First-principles data

According to r2SCAN+rVV10, Y3InS [Cmcm, orthorhombic] has an elastic constant C11 of 114 GPa, an elastic constant C12 of 54.0 GPa, an elastic constant C13 of 42.0 GPa, an elastic constant C22 of 96.9 GPa, an elastic constant C23 of 46.0 GPa and an elastic constant C33 of 147 GPa.
According to r²SCAN, YPd5Sn [P4/mmm, tetragonal] has an elastic constant C11 of 175 GPa, an elastic constant C12 of 110 GPa, an elastic constant C13 of 116 GPa, an elastic constant C33 of 178 GPa, an elastic constant C44 of 63.4 GPa and an elastic constant C66 of 61.2 GPa.